DFT results

| Formula | Space group | Functional | Remark | Energy relative to the composition-weighted average of PbRuO3 and PbTiO3 in their P21/m forms [meV atom⁻¹] |
|---|---|---|---|---|
| Pb2TiRuO6 | Pm, No. 6 | HSE06+D3 | doubtful: the cell and its end members may not have kept one structure | 32.22 |